formula; space group; system; method; result
Ca2CuO3; Immm; +0.5% uniaxial strain along [001]; r²SCAN; "near-Fermi-level density of states (DOS, window half-width ≈ 0.2 eV) 0.117 states/eV per atom; E(ε) − E(0) 0.195 meV per atom; axial stress under uniaxial loading (tensile positive) 1.059 GPa"
Sr3CaRh4Sn4; No. 107; -; HISS; cell volume per atom 25.1 Å3/atom
K3RbGe2As4; No. 8; -; HSE; theoretical lowest direct bandgap 1.804 eV
RbCsZnO2; No. 107; -; GGA-PBEsol; bulk modulus K 27 GPa
MoPt2-type VPt2; -; +2% equibiaxial strain in (001), other strain components zero; MEAM (force field); "E(ε) − E(0) 20.22 meV per atom; mean in-plane normal stress in the tension-positive convention 10.60 GPa"
CuGaSnTe4; No. 82; -; HLE17; hole effective mass (harmonic mean over directions) 0.312 m₀
Ca2C4N4SeS3; No. 1; -; GGA-PBEsol; elastic-constant Debye temperature TD 338.7 K
RuPtRhAl3; Amm2; -; BLYP; near-Fermi-level density of states (DOS, window half-width ≈ 0.2 eV) 0.380 states/eV per atom